Computed values

formula & symmetry & theory & result \\
\hline
RbNaAl2(CN2)4 & P21212 & r2SCANh & calculated VBM–CBM gap 4.51 eV \\
Ag2BiHg2Al4SbTe6 & Pmm2 & r²SCAN & atomic volume 31.8 A^3/atom \\